Co-Cu-In compound Co2CuIn (No. 156) by RPBE (remark: doubtful: it includes the strain energy of another functional's geometry) -> E_form 0.4 eV per atom
rock-salt CaO (No. 225) by PBE -> E_form -3.2 eV per atom; vs lab value: formation enthalpy -635.09 kJ/mol
cubic ScPb2TaO6 (No. 225) by LDA -> E_form -2.8 eV per atom
GaB3N2P2 (No. 25) by WC (remark: doubtful: it includes the strain energy of another functional's geometry) -> E_form -0.2 eV per atom
rammelsbergite (NiAs2) (Pnnm) by PBEsol (remark: doubtful: it includes the strain energy of another functional's geometry) -> E_form -0.3 eV per atom
GeSiAs2Cl2 (No. 25) by PBEsol+D3(BJ) (remark: doubtful: it includes the strain energy of another functional's geometry) -> E_form 0.0 eV per atom
lanthanum bismuth aluminum oxide (LaBiAl2O6) (No. 155) by PBE -> E_form -2.6 eV per atom
cristobalite-type GeO2 (No. 92) by r²SCAN (remark: doubtful: it includes the strain energy of another functional's geometry) -> E_form -1.7 eV per atom; vs lab value: GeO2 (phase not stated): formation enthalpy -580 kJ/mol, or -2.004 eV/atom (298 K)
ReSTe (P-6m2) by LAK (remark: doubtful: it includes the strain energy of another functional's geometry) -> E_form 0.0 eV per atom
TiSiC2 (No. 160) by PET-OMat-S (machine-learned potential) -> E_form -0.1 eV per atom
Si4Ge3C (P-43m) by LDA -> E_form 0.2 eV per atom
magnesium cadmium zinc oxide (Mg2CdZnO4) (No. 25) by PBE+D3(BJ) (remark: doubtful: it includes the strain energy of another functional's geometry) -> E_form -2.0 eV per atom
quartz (SiO2) (No. 152) by MACE-MPA-0 (machine-learned potential) -> E_form -3.0 eV per atom; vs lab value: formation enthalpy -911 kJ/mol (α quartz, 298.15 K)
tungsten vanadium oxide (WVO4) (No. 65) by PBE -> E_form -2.2 eV per atom
hafnium niobium nitride (Hf5Nb3N8) (No. 10) by PBE -> E_form -1.5 eV per atom
TaNbMo2 (C2/m) by revTPSS (remark: doubtful: it includes the strain energy of another functional's geometry) -> E_form -0.1 eV per atom
Pt-Cu-Al compound PtCuAl2 (No. 123) by PBEsol -> E_form -0.6 eV per atom
SiGe (No. 156) by PET-OMat-S (machine-learned potential) -> E_form 0.0 eV per atom
tungsten tin rhenium sulfide (WSn2ReS8) (No. 156) by revTPSS (remark: doubtful: it includes the strain energy of another functional's geometry) -> E_form -0.3 eV per atom
niobium titanium silicide (NbTiSi4) (No. 38) by PET-OMat-S (machine-learned potential) -> E_form -0.5 eV per atom
cation-ordered wurtzite Zn3WN4 by MACE-MPA-0 (machine-learned potential) -> E_form -0.3 eV per atom
Sn6S5Se (No. 38) by rev-vdW-DF2 -> E_form -0.6 eV per atom
molybdenum tungsten sulfide (MoWS4) (No. 187) by LDA -> E_form -1.1 eV per atom
barium lead tin oxide (BaPb2Sn3O9) (No. 123) by vdW-DF-cx (remark: doubtful: it includes the strain energy of another functional's geometry) -> E_form -1.7 eV per atom